Calculated properties

DD-PBE0 on HSE06 geometries gives a hydrogen–gallium defect pair (H_i–Ga_Mg) in periclase (magnesium oxide) (q = -1, S = 1/2, approximately C_3v symmetry) (remark: this charge is never the stable one) a N↑ − N↓ summed over all Ga atoms of 0.42 electrons, a N↑ − N↓ summed over all H atoms of 0.10 electrons, a N↑ − N↓ summed over all Mg atoms of 0.06 electrons and a N↑ − N↓ summed over all O atoms of 0.42 electrons. HSE06 gives antimony at the gallium position in β-gallium oxide (defect charge +1, S = 1/2, Ga position (6 × O, d_avg = 2.00 Å), ~Cs point symmetry) (remark: this charge is never the stable one) a N↑ − N↓ summed over all Ga atoms of 0.06 electrons, a N↑ − N↓ summed over all O atoms of 0.66 electrons and a N↑ − N↓ summed over all Sb atoms of 0.28 electrons. r2SCAN on HSE06 geometries gives manganese at the gallium position in α-gallium nitride (net charge +1, electron spin 3/2, roughly Cs local symmetry) a N↑ − N↓ summed over all Ga atoms of 0.12 electrons, a N↑ − N↓ summed over all Mn atoms of 2.90 electrons and a N↑ − N↓ summed over all N atoms of -0.02 electrons.